Calculated properties

When an O atom (bonded to 1 Ga and 2 Zn; to 1 In, 1 Ga and 2 Zn without the defect; 3.30 Å from the defect) at interstitial H (charge +1; as a hydroxyl; nearest metals Zn at 2.3 Å, Zn at 2.4 Å, In at 2.7 Å, In at 2.8 Å and Ga at 2.9 Å) in a-InGaZnO (In:Ga:Zn = 4:2:3) is calculated with r²SCAN (remark: not checked against measurements; a learned potential made the glass; the structure isn't a minimum in HSE06; includes a lasting rearrangement of the glass; without the cell's charged background, about 0.2 eV higher per unit of positive charge; with the core hole its sign may differ), the initial-state contribution to the O 1s binding energy shift from the average over O atoms in the defect-free film is -0.50 eV and the ΔE<sub>B</sub>(O 1s, initial state) with respect to the same site in the defect-free cell is -0.38 eV.

We ran r2SCAN+rVV10 on the reaction SiCl4(g) → SiCl3* + Cl* (dissociative adsorption) at the two atoms of one dimer (bare Si and bare Si) on Si(001)-(2×1) with all other surface sites capped by H (lateral cell area of 2.36 nm²) and found that its transition-state interatomic distance of the Si–Si bond made in the reaction is 3.24 Å, its TS distance between the Cl and Si atoms that become bonded is 2.41 Å, its transition-state interatomic distance of the Si–Cl bond broken in the reaction is 2.16 Å and its lower bound on the TS imaginary frequency is 123 1/cm.

When the (122) twin interface in monoclinic HfO<sub>2</sub> is calculated with r²SCAN (remark: not checked against measurements), the work of decohesion to relaxed, pristine free surfaces is 2.17 J m-2 and the Griffith work of fracture of the perfect crystal on the boundary planes is 3.49 J m-2.

We ran r2SCAN ΔSCF on r2SCAN+rVV10 geometries on a surface Cu atom (bonded to H and 8 Cu, and to Si of the adsorbate; 0.1 Å above the adsorbate-free surface's top heavy atom; Cu-Cu 2.45 to 2.68 Å, Cu-adsorbate Si 2.41 Å) beside reacted SiH4 (split into SiH2 (on Cu) and 2 × H (on Cu)) on Cu(100) (clean surface) (adsorbate coverage of 0.99 per nm²) (remark: its lab check passed, but had no case like this; other products may be lower) and found that its Cu 2p3/2 XPS peak position on a Fermi-referenced binding-energy scale calibrated with one measured line is 932.93 eV, its Cu 2p3/2 binding energy shift relative to the substrate peak is 0.13 eV, its Cu 2p3/2 core-level shift excluding final-state screening, relative to the same line of the substrate is 0.02 eV and its Cu 2p3/2 final-state shift vs. the substrate line is 0.11 eV.